First-principles data

Crystal & Space group & System & Theory & Remark & Result \\
\hline
molybdenum monophosphide & P6̄m2, no. 187 & dissolved V, rich limits set by the pure elements or spontaneous vacancies, ignoring other compounds & PBEsol on r2SCAN geometries & the same calculation in r2SCAN missed its lab check & activation energy for Mo-vacancy-mediated diffusion at equilibrium under Mo-rich conditions, referenced to the most stable site 6.53 eV; equilibrium Ea for Mo-vacancy-assisted diffusion from the ground-state site, P-rich 5.00 eV \\
polar orthorhombic (Pca21) HfO2 with Al on 3.12% of the cation sites and V on 3.12% of the cation sites & - & stress-free, one quasi-random Hf30AlVO64 cell, lowest unconstrained path found for polarization reversal in 32 formula units & DFT-LDA & not checked against measurements & energy barrier for polarization reversal 38.5 meV per formula unit \\
TiN(001)/a-Ta₂O₅/TiN(001) MIM structure with 5.2 added oxygen atoms per nm² & - & Ti atom (bonded to 6 N at 1.77 to 2.42 Å; bonded to the added N; 0.3 Å outside the electrode's outer plane) at N on O's site (2.0 Å into the amorphous Ta2O5 from the electrode's outer plane) in a stack & LAK ΔSCF on r2SCAN geometries & atoms' shifts narrowly missed their lab check; one small model of the interface & Fermi-level-referenced Ti 2p3/2 binding energy (calibrated with one measured line) 455.47 eV; ΔBE of Ti 2p (reference: mean line inside the electrode, defect absent) 0.55 eV \\
amorphous phase of In-Ga-Zn-O with 1:2:1 cation stoichiometry & - & O atom (neighbours Ga at 1.85 Å (which has 4 O), In at 2.01 Å (5 O), In at 2.09 Å (5 O)), defect-free, quenched sample 5 & r2SCAN ΔSCF & not checked against measurements; a learned potential made the glass & O 1s core-level shift (CLS) from the mean O binding energy in the pristine film -0.62 eV \\
gas-phase dissociation P(SiMe3)Cl2⁻ → P(SiMe3)Cl + Cl⁻ & - & - & ωB97M-V//ωB97X-D3(BJ) & not checked against measurements & 0 K dissociation energy 1.06 eV \\
Zn₂SnO₄ (P₄₁₂₂) doped to 1.5×10²¹ cm⁻³ with Ce on the Zn sublattice (6.25% of sites) & - & periodic array of neutral dopants, site beside 4 O, at the undoped r2SCAN lattice, site symmetry 2, no spin-orbit coupling & LAK on r2SCAN geometries & not checked against measurements & Fermi energy measured from the bottom of the conduction band in the dopant-free host with as many added electrons and a uniform neutralizing background 1.366 eV \\
amorphous phase of In-Ga-Zn-O with 1:4:1 cation stoichiometry & - & O atom (of a hydroxyl; neighbours Ga at 1.93 Å (which has 5 O), In at 2.30 Å (6 O); H at 0.967 Å; 0.97 Å from the defect) at interstitial H (charge +1; as a hydroxyl; nearest metals Ga at 2.4 Å, In at 2.8 Å, Ga at 2.8 Å, Ga at 3.0 Å and In at 3.1 Å) & r2SCAN with a full core hole & such values missed their lab check; a learned potential made the glass & O K-edge onset energy relative to that of the same atom in the defect-free cell 1.88 eV; change in oxygen K-edge X-ray absorption centroid energy from that of the same atom without the defect 1.11 eV \\
Si2N2O & Cmc21 & Al on Si's site next to N on O's site, in its lowest form at each charge & HSE06 hybrid DFT & the pair may not be bound; not checked against measurements & lowest eigenvalue of the elastic dipole tensor in charge state -2, with the Fermi level at the VBM (positive for lattice expansion) 5.5 eV; middle of the three eigenvalues of the elastic dipole P, charge state q = -2, Fermi level pinned at the VBM, P > 0 for expansion 10.0 eV; largest principal value of the elastic dipole tensor in charge state -2 with the Fermi level at the VBM (positive for lattice expansion) 17.8 eV \\
zincblende aluminium arsenide & - & Si_Al–C_As center, charge 0, C3v symmetry, local vibrational mode: the 5th highest of 5 found about its light atoms, in a phonon gap & r2SCAN meta-GGA & its lab check passed, but had no case like this; further local modes may be missing & ²⁸Si→³⁰Si isotope shift of the harmonic frequency for the defect's Si atom -2.0 cm-1; harmonic vibrational frequency shift on substituting ¹³C for the defect's ¹²C -0.9 cm-1 \\
θ-Al2O3 & C2/m & N on O's site next to a vacancy of Al, charge -3, spin 1/2, on the Al site with 4 O at a mean 1.77 Å and the O site with 3 Al at a mean 1.83 Å, about Cs symmetry, nucleus: O with 4 Al at 1.80 to 2.03 Å, 2.46 Å from the atom with the most spin, mean of 2 alike & HSE06 hybrid DFT & - & p-orbital spin population in the atom's PAW sphere 0.022 electrons \\
tungstic oxide & P2₁/c, no. 14 & Er_W & r2SCAN with HSE06 band edges & the host's gap is unsure; the carriers probably lie mostly on the host's atoms; 4f levels left out & (0/+) defect level above the top of the valence band 0.98 eV; donor ionization energy (0/+) 2.12 eV \\
Ge(100)-(2×1), with one Cl on each dimer atom & - & etch step (*Ge)2(*GeCl)GeCl + Br(g) → (*Ge)2GeBrCl + *GeCl• (Br• breaking the Ge-Ge dimer bond), 1.28 nm² cell & r2SCAN+rVV10 & not checked against measurements; without the halogen atom's spin-orbit coupling & adsorption energy of the reactant in the initial state, negative when bound -0.34 eV; energy of the product relative to the separated reactants -1.33 eV \\
bare monoclinic HfO2(-111) & - & Si atom (bonded to 3 Cl and Si) of intact adsorbed Si2Cl6, coverage 0.76 per nm² & HSE06 ΔSCF on r2SCAN+rVV10 geometries & its lab check passed, but had no case like this; at best metastable, as a reacted form is lower & Si 2p3/2 BE (vs. E_vac of the adsorbate-free surface, one-point calibration to experiment) 107.75 eV \\
Nb on W's site beside P on Se's site in free-standing monolayer 2H-WSe2 & - & - & r2SCAN+rVV10 & such values missed their lab check & (2−/−) defect level above the top of the valence band 1.50 eV; (2−/−) defect level below the bottom of the conduction band 0.20 eV; (-1/-2) charge transition level relative to the vacuum level -3.85 eV \\
amorphous phase of In-Ga-Zn-O with 2:3:1 cation stoichiometry & - & O atom (bonded to 3 In and 1 Zn; to 2 In and 1 Zn without the defect; 3.17 Å from the defect) at an O vacancy holding one H (charge -1; as H on metal; the missing O was bonded to 1 In, 2 Ga and 1 Zn; nearest metals Ga at 1.6 Å, Ga at 1.8 Å, Zn at 2.5 Å, In at 2.8 Å and Ga at 3.3 Å) & LAK on r2SCAN geometries & such values missed their lab check; a learned potential made the glass; metals trap two of the electrons, and in HSE06 such forms are almost never as stable as charge +1 & NQCC C_Q for ¹⁷O 2.55 MHz \\
the aqueous equilibrium [Ir(H2O)6]³⁺ + SO4²⁻ ⇌ [Ir(SO4)(H2O)5]⁺ + H2O & - & ligand, in any protonation state: sulfate & ωB97M-V/SMD//B3LYP-D4 with 12 explicit outer waters & this method missed its lab check; the method's mean absolute error on like measurements is 2.5 log units & binding constant expressed as log10 K at 25 °C 4.5; standard free energy of reaction (ΔG°_r, 25 °C) -25.5 kJ mol⁻¹ \\
gaseous InH(NH3) & - & name: amminehydridoindium & binary-encounter-Bethe (BEB) theory on G0W0 levels//ωB97X-D3(BJ) & not checked against measurements & total ionisation cross section σ_ion for 8 eV electrons 0.392 Å²; total ionisation cross section σ_ion for 10 eV electrons 1.25 Å²; total ionisation cross section σ_ion for 12 eV electrons 2.12 Å²; total ionisation cross section σ_ion for 15 eV electrons 3.36 Å²; total ionisation cross section σ_ion for 20 eV electrons 5.02 Å²; total ionisation cross section σ_ion for 30 eV electrons 7.25 Å² \\
CH₂CC(a) → CHCC(a) + H(a) on CoSi₂(110)-Co/Si & - & - & rev-vdW-DF2 & - & C-H separation at the saddle point for the dissociating bond 1.61 angstrom; magnitude of the imaginary frequency at the transition state in the rigid-slab approximation 835 cm-1; net Bader charge of the adsorbate at the transition state -1.57 e; ZPE correction to the forward barrier -0.16 eV \\
In_Hf defect near the interface between amorphous HfO₂ and the amorphous InGaZn₄O₇ beneath it & - & 6.0 Å into the amorphous HfO2 from interface 2, at a site bonded to 6 O & TASK & one site in one model; a metastable level in HSE06; the same calculation in HSE06 missed its lab check & Et − Ev (0/-1), a-InGaZn₄O₇ 0.24 eV \\
gaseous OsO2 & - & name: osmium dioxide & binary-encounter-Bethe (BEB) theory on Hartree-Fock orbitals with an ωB97M-V threshold & not checked against measurements & total ionisation cross section σ_ion for 12 eV electrons 0.153 Å²; total ionisation cross section σ_ion for 15 eV electrons 0.667 Å² \\
zincblende gallium(III) arsenide & F4̄3m, no. 216 & Crᵢ, charge +1, 5 unpaired electrons, no free-carrier scattering, 1e20 defects/cm³ & HSE06 (partly with r2SCAN force constants) + T-matrix and Boltzmann transport & the same calculation in r2SCAN missed its lab check on dopants that give free carriers; the defect's scattering is probably a little low; leaves out scattering by the defect's spin or reorientation & κ_lat(200 K) 40.2 W/m·K; κ_lat(400 K) 22.5 W/m·K; κ_lat(600 K) 15.6 W/m·K \\
Ni & Fm-3m & free-standing 0.73 nm diameter [100] nanowire, 14 atoms per repeat & GGA-PBEsol & - & N_broken/N_bulk for bonds no longer than 2.94 Å in the ideal cut 33 %; ratio of undercoordinated to total atoms Nuc/N_tot for the ideal bulk truncation 86 % \\
bare MgO(100) surface & - & ordered monolayer of the carboxylic acid C5H10O2 (R-COOH → RCOO* + H*, R = butyl, H* on a surface anion), 3.79 molecules per nm², 1 per cell & rev-vdW-DF2 & - & gauche defect count of the molecular tails 0 per cell; average number of bonds anchoring the adsorbate to the surface 2 per molecule; mean molecule–substrate oxygen–magnesium bond distance 2.07 angstrom \\
c-boron nitride & - & Hᵢ–C_N center, charge -1, spin 1/2, about Cs symmetry, nucleus: N with 1 H at 1.04 Å and 3 B at 1.53 Å, 2.38 Å from the atom with the most spin & DD-PBE0 on HSE06 geometries & this charge is never the stable one & ¹⁴N isotropic hyperfine coupling constant 38.0 MHz; axial part b of the ¹⁴N hyperfine interaction (A∥ = a_iso + 2b) 3.55 MHz; atomic spin population (Voronoi partitioning) 0.059 electrons \\
rutile stannic oxide & P4₂/mnm, no. 136 & N_O–Al_Sn center, charge -1, spin 1/2, about C2v symmetry, nucleus: O with 3 Sn at 2.04 to 2.09 Å, 2.74 Å from the atom with the most spin & r2SCAN on HSE06 geometries & in a test radical the isotropic part was over 25% off the all-electron value & isotropic hyperfine parameter a for ¹⁷O 7.47 MHz; uniaxial hyperfine constant b of the oxygen-17 nucleus (A∥ = a + 2b) -1.27 MHz \\
the aqueous cleavage of the Si-H bond of SiH(NH2)2-H (a cluster model of hydrogen-rich nitride or polysilazane) by HF & - & 3 further explicit waters, etchant at 1 mol/L, associative path & ωB97M-V/SMD//B3LYP-D4 & this method missed its lab check & G(product complex) − G(separated reactants) at 25 °C -158.9 kJ mol⁻¹ \\
tantalum mononitride & P6̄m2, no. 187 & Re_Ta & optB86b-vdW on r2SCAN geometries & not checked against measurements & Re impurity formation energy, referenced to bulk Re and bulk Ta 3.24 eV \\
zinc blende AlN with Ca on 16.7% of the cation sites and Sn on 16.7% of the cation sites & - & stress-free, one quasi-random Al32Ca8Sn8N48 cell & GGA-PBEsol & not checked against measurements & energy relative to the wurtzite-type (B4) structure 34.2 meV per formula unit \\
Si–N bond cleavage by aqueous H₂F₃⁻ in the silicon nitride cluster model Si(NH₂)(OH)₂-NHSiH₃ & - & 3 further explicit waters, etchant at 1 mol/L, associative path & PBE0-D3(BJ)/SMD//B3LYP-D4 & this method missed its lab check & G(product complex) − G(separated reactants) at 25 °C -70.8 kJ mol⁻¹ \\
polar Pca2₁ phase of ZrO₂ with 3.12 cat.% V and N on 1.56% of anion sites & - & stress-free, one quasi-random Zr31VO63N cell & r2SCAN+rVV10 & - & orientationally averaged static dielectric constant, clamped cell 25.9; static dielectric constant along the long a axis at fixed strain 21.8; static relative permittivity εr along the b axis at constant strain 27.7; static dielectric constant parallel to the polarization axis c at constant strain 28.3 \\
wurtzite ZnO:Ce with 2.08% cation-site substitution and 2.08% of cation sites vacant for charge compensation & - & stress-free, one quasi-random Zn46CeO48 cell & HSE06 hybrid DFT & not checked against measurements & electromechanical coupling coefficient k_t² 7.0 % \\
perovskite SrZrO₃ supercell of 8 formula units with 1 Zr replaced by Y and another 1 by Nb & - & lowest arrangement found, stress-free, space group P-1, pseudocubic axes a ≤ b ≤ c & r2SCAN+rVV10 & this method missed its lab check & frequency of the soft mode polarized along a 74 cm-1; soft-mode frequency along the b axis 79 cm-1; ω_soft (E ∥ c) 152 cm-1; soft-mode fraction of the ionic dielectric constant along a 0.24; fraction of the b-axis ionic permittivity due to the soft mode 0.12; relative contribution of the soft mode to the lattice dielectric constant along c 0.14 \\